crystal, space group, case, functional, remark, overall ΔE per removed atom [eV]
CoCl2(10-14) with a single extra CoCl2 formula unit, -, "reaction Co* + 2 Cl* + C2H6(g) → CoCl(C2H5)(g) + HCl(g) at the added Co atom (originally bonded to 4 Cl), surface unit cell of 1.49 nm²", r2SCAN+rVV10, this method missed its lab check on which materials etch; another spin state is close in energy, 3.37
solid FeF3, R-3c, etch reaction FeF3(s) + 3 Hacac(g) → Fe(acac)3(g) + 3 HF(g), ωB97M-V//r2SCAN+rVV10, only r2SCAN+rVV10 has a lab check's verdict; another spin state is close in energy, 1.53
GaF3(01-12) with one added GaF3 unit, -, "reaction Ga* + 3 F* + 3 Zn(C2H5)2(g) → Ga(C2H5)3(g) + 3 ZnF(C2H5)(g) at the added Ga atom (originally bonded to 6 F), 2.01 nm² cell", r2SCAN+rVV10, this method missed its lab check on which materials etch, 2.25
solid LaCl3, P63/m, etch reaction LaCl3(s) + H2(g) → LaHCl2(g) + HCl(g), HSE06-D3(BJ)//r2SCAN+rVV10, only r2SCAN+rVV10 has a lab check's verdict, 6.03
HfF4(100) with one added HfF4 unit, -, "reaction Hf* + 4 F* + 4 Zn(C2H5)2(g) → Hf(C2H5)4(g) + 4 ZnF(C2H5)(g) at the added Hf atom (originally bonded to 6 F), 1.52 nm² cell", r2SCAN+rVV10, this method missed its lab check on which materials etch, 6.99
solid MnCl2, R-3m, etch reaction MnCl2(s) + HBr(g) → MnClBr(g) + HCl(g), HSE06-D3(BJ)//r2SCAN+rVV10, only r2SCAN+rVV10 has a lab check's verdict, 2.28
amorphous ZrF4, -, "reaction Zr* + 4 F* + 4 H2(g) → Zr vacancy + ZrH4(g) + 4 HF(g) at a top Zr atom (originally bonded to 6 F), surface unit cell of 1.39 nm²", r2SCAN+rVV10, this method missed its lab check on which materials etch; one site of one small amorphous model, 12.66
solid InF3, R-3c, etch reaction InF3(s) + H2O(g) → InF2(OH)(g) + HF(g), HSE06-D3(BJ)//r2SCAN+rVV10, only r2SCAN+rVV10 has a lab check's verdict, 3.54
fluorinated In2O3(111) surface of the bixbyite phase at a F coverage of 3.4 nm⁻², -, "reaction In* + 3 F* + 3 NH3(g) → In vacancy + In(NH2)3(g) + 3 HF(g) at a top In atom (originally bonded to 3 O and 3 F), surface unit cell of 1.78 nm²", HSE06-D3(BJ)//r2SCAN+rVV10, r2SCAN+rVV10 missed its lab check on which materials etch, 7.56
α-AlF3 (11-20) surface, -, "reaction Al* + 3 F* + 2 PMe3(g) → Al vacancy + AlF3(PMe3)2(g) at a top Al atom (originally bonded to 5 F), surface unit cell of 1.39 nm²", HSE06-D3(BJ)//r2SCAN+rVV10, not checked against measurements, 1.61
MgO(100) at zero adsorbate coverage, -, "reaction Mg* + 2 HCl(g) + CH3CN(g) → Mg vacancy holding 2 H + MgCl2(CH3CN)(g) at a top Mg atom (originally bonded to 5 O), surface unit cell of 1.41 nm²", RPBE//r2SCAN+rVV10, not checked against measurements, -0.08
solid AgCl, Fm-3m, etch reaction AgCl(s) + THF(g) → AgCl(THF)(g), HSE06-D3(BJ)//r2SCAN+rVV10, only r2SCAN+rVV10 has a lab check's verdict, 1.48
uncovered (110) surface of SnO2 in the rutile structure, -, "reaction Sn* + 4 CF3COOH(g) → Sn vacancy holding 4 H + Sn(CF3COO)4(g) at a top Sn atom (originally bonded to 5 O), surface unit cell of 1.29 nm²", ωB97M-V//r2SCAN+rVV10, r2SCAN+rVV10 missed its lab check on which materials etch; sensitive to the slab's thickness, -1.73
solid CaF2, Fm-3m, etch reaction CaF2(s) + C2H6(g) → CaF(C2H5)(g) + HF(g), RPBE//r2SCAN+rVV10, only r2SCAN+rVV10 has a lab check's verdict, 6.07
β-PbF2(111), -, "reaction Pb* + 2 F* + SiH4(g) → Pb vacancy + PbHF(g) + SiH3F(g) at a top Pb atom (originally bonded to 7 F), 1.35 nm² cell", RPBE//r2SCAN+rVV10, r2SCAN+rVV10 missed its lab check on which materials etch; may include a rearrangement of the surface; the vacancy's form may be peculiar to r2SCAN+rVV10, 3.15
bulk FeCl2, C2/m, etch reaction FeCl2(s) + pyridine(g) → FeCl2(py)(g) (py = pyridine), HSE06-D3(BJ)//r2SCAN+rVV10, only r2SCAN+rVV10 has a lab check's verdict, 0.86
MgF2(110), -, "reaction Mg* + 2 F* + CH3CN(g) → Mg vacancy + MgF2(CH3CN)(g) at a top Mg atom (originally bonded to 5 F), 1.58 nm² cell", rev-vdW-DF2//r2SCAN+rVV10, not checked against measurements, 4.42
CuCl(110), -, "reaction Cu* + Cl* + 2 pyridine(g) → Cu vacancy + CuCl(py)2(g) (py = pyridine) at a top Cu atom (originally bonded to 3 Cl), 1.60 nm² cell", rev-vdW-DF2//r2SCAN+rVV10, "not checked against measurements; the whole slab distorted, so it may not be the real surface", 0.15
"chlorinated m-HfO2(-111), Cl areal density 9.2 × 10¹⁴ cm⁻²", -, "reaction Hf* + 4 Cl* + 3 Htfac(g) → Hf vacancy + HfCl(tfac)3(g) + 3 HCl(g) (tfac = trifluoroacetylacetonate) at a top Hf atom (originally bonded to 4 O and 3 Cl), surface unit cell of 1.31 nm²", RPBE//r2SCAN+rVV10, r2SCAN+rVV10 missed its lab check on which materials etch; includes the strain of a crowded layer; may include a rearrangement of the surface, -2.16
fluorinated m-ZrO2(-111) with 18.0 F/nm², -, "reaction Zr* + 4 F* + 2 pyridine(g) → Zr vacancy + ZrF4(py)2(g) (py = pyridine) at a top Zr atom (originally bonded to 6 F; already out on the surface, 6.4 Å from its lattice site), for a reconstructed variant of the surface, lateral cell area 1.33 nm²", HSE06-D3(BJ)//r2SCAN+rVV10, "not checked against measurements; the surface has many rebuilt forms, and lower ones may exist; the surface is metastable, as it has a lower form", 0.44
amorphous HfF4, -, "reaction Hf* + 4 F* + 3 Ga(NMe2)3(g) → Hf vacancy + HfF(NMe2)3(g) + 3 GaF(NMe2)2(g) at a top Hf atom (originally bonded to 6 F), surface unit cell of 1.39 nm²", ωB97M-V//r2SCAN+rVV10, r2SCAN+rVV10 missed its lab check on which materials etch; one site of one small amorphous model, 4.39
SnF4 (001) surface, -, "reaction Sn* + 4 F* + 2 NMe3(g) → Sn vacancy + SnF4(NMe3)2(g) at a top Sn atom (originally bonded to 6 F), surface unit cell of 1.65 nm²", HSE06-D3(BJ)//r2SCAN+rVV10, not checked against measurements, 1.37
solid CoF2, P42/mnm, etch reaction CoF2(s) + CH4(g) → CoF(CH3)(g) + HF(g), HSE06-D3(BJ)//r2SCAN+rVV10, only r2SCAN+rVV10 has a lab check's verdict, 4.47
"fluorinated α-Al2O3(0001), with 15.3 F per nm²", -, "reaction Al* + 3 F* + 3 Hacnac(g) → Al vacancy + Al(acnac)3(g) + 3 HF(g) (acnac = 4-iminopent-2-en-2-olate) at a top Al atom (originally bonded to 3 O and 3 F), 1.37 nm² cell", RPBE//r2SCAN+rVV10, r2SCAN+rVV10 missed its lab check on which materials etch, 3.01